Calculated properties

HSE06 on r2SCAN geometries run on amorphous phase of InGaZnO4 (270 K/ps quench), O atom (bonded to 2 In and 1 Ga; 1.74 Å from the defect) at interstitial H (charge -1; as a hydroxyl; nearest metals In at 2.5 Å, In at 2.5 Å, In at 2.8 Å, Zn at 2.8 Å and In at 3.0 Å) (remark: such values missed their lab check; a learned potential made the glass; metals trap two of the electrons, and in HSE06 such forms are almost never as stable as charge +1) finished: nuclear quadrupole coupling constant C_Q of ¹⁷O = -2.82 MHz